Calculated properties

* K2PdCl4 (P4/mmm), holes: r2SCAN+SOC thermoelectric power at 300 K and a carrier density of 1e+18 cm⁻³ 720 μV/K, thermoelectric power at 300 K and a carrier density of 1e+19 cm⁻³ 521 μV/K, thermoelectric power at 300 K and a carrier density of 1e+20 cm⁻³ 324 μV/K, thermoelectric power at 300 K and a carrier density of 1e+21 cm⁻³ 132 μV/K